Simulation summary

Rb₂InBiCl₆ (R3) / DFT-LDA (remark: doubtful: it includes the strain energy of another functional's geometry) / E_form -1.49 eV per atom